Calculated properties

near-interface oxygen vacancy in a-ZrO2/a-Al2O3, 1.9 Å into the amorphous Al2O3 from interface 1, at a site bonded to 3 Al
functional: HISS
remark: one site in one model; includes a wider rearrangement of the stack; not converged with the cell's size; a lower structure may be missing; the same calculation in HSE06 missed its lab check
thermodynamic charge-state transition energy (+2/0) measured from the valence band top of amorphous ZrO2: 5.25 eV

gaseous Co(CO)(NO)(OH2), name: aqua(carbonyl)(nitrosyl)cobalt
functional: binary-encounter-Bethe (BEB) theory on G0W0 levels//ωB97X-D3(BJ)
remark: not checked against measurements; spin-contaminated
σ_max (total electron-impact ionization): 13.8 Å²
electron ionization (EI) cross-section peak energy: 98 eV

gas-phase ligand exchange between Ni(acac)2 and SiCl4 yielding Ni(acac)Cl and SiCl3OC(CH3)(CHC(CH3)(O)), acac: acetylacetonate
functional: ωB97X-D3(BJ)
remark: a ground state's spin is unsure
relative entropy of the step-1-of-2 transition state with respect to the separated reactants at 298 K and 1 bar, triplet pathway: -188.8 J/(mol K)
ZPVE correction to ΔH‡ (triplet path, step 1 of 2, separated-reactant reference): 3.9 kJ mol⁻¹

interstitial H at the Σ5 (310)[001] symmetric tilt grain boundary in θ-CuAl2, 2.2 solute atoms per nm²
functional: DFT-r2SCAN
remark: may include another fault beside the boundary; the solute's site lies off the boundary plane
smallest distance between an hydrogen atom and any aluminum atom: 1.72 Å
net atomic charge of the H solute from Bader analysis: -0.90 e
expansion normal to the boundary relative to the clean boundary: 0.07 Å

borosilicate glass (4 B : 15 Si) with a single Ni interstitial, charge +1, mean over cells
functional: DFT-r2SCAN
remark: the glass is a bond-switching model
Bader net charge q_B of Ni at the initial site of the migration path: 0.76 e
net magnetic moment (spin) before the hop: 1 Bohr magnetons
NN distance of Ni (initial state, IS, of the migration path): 2.03 Å
distortion energy of the amorphous matrix in the initial state of migration: 0.59 eV

Si2N2O (Cmc21), Bi on Si's site, charge -2, spin 1/2, about C1 symmetry, nucleus: Si with 1 O at 1.63 Å and 3 N at 1.64 to 1.79 Å, 2.95 Å from the atom with the most spin
functional: PBEsol on HSE06 geometries
remark: this charge is never the stable one; the isotropic part lacks core polarization
²⁹Si isotropic hyperfine coupling constant: 3.49 MHz
²⁹Si anisotropic hyperfine parameter b (with A∥ = a + 2b): 0.25 MHz

bare NiAl(110), ordered monolayer of the phosphonic acid C6H7O3P (R-PO(OH)2 → RPO3* + H2, R = phenyl), 3.46 molecules per nm², 2 per cell
functional: optB88-vdW on rev-vdW-DF2 geometries
remark: not checked against measurements; noisy by about 0.05 eV
φ (uncoated substrate): 4.89 eV

reaction 2 NiCp2(g) + 3/2 [AlCl3]2(g) + 13/2 H2(g) → Ni2Al3(s) + 4 CpH(g) + 9 HCl(g)
functional: RPBE//rev-vdW-DF2
remark: this method missed its lab check, putting depositions too far uphill
reaction energy from total electronic energies: 5.16 eV
reaction Gibbs energy at 200 °C with all gaseous species at partial pressures of 1 bar: 3.07 eV
reaction Gibbs energy at 300 °C with all gaseous species at partial pressures of 1 bar: 2.59 eV
reaction Gibbs energy at 400 °C with all gaseous species at partial pressures of 1 bar: 2.13 eV